DD-PBE0 on HSE06 geometries run on baddeleyite (zirconia), lanthanum at the zirconium position next to scandium at the zirconium position (La_{Zr}–Sc_{Zr}), charge -1, spin 1/2, about C1 symmetry, nucleus: Zr with 7 O at 2.06 to 2.23 Å, 3.11 Å from the atom with the most spin (remark: this charge is never the stable one; the isotropic part is numerically unsure by about 3 MHz; the isotropic part lacks core polarization) finished: isotropic ⁹¹Zr hyperfine coupling a = 4.99 MHz
r2SCAN on HSE06 geometries run on ZrSiO4 [I41/amd], vacancy of O next to a vacancy of O, charge -3, spin 1/2, about C1 symmetry, nucleus: Zr with 6 O at 2.20 to 2.68 Å and 1 Zr at 3.09 Å, with the most spin (remark: hardly checked against measurements for such a metal; much of the isotropic part may be the PAW potential's error; the isotropic part is numerically unsure by about 3 MHz; the orbital term is left out, and may be large; the isotropic part lacks core polarization; in a test radical the isotropic part was over 25% off the all-electron value) finished: isotropic ⁹¹Zr hyperfine coupling a = 58.4 MHz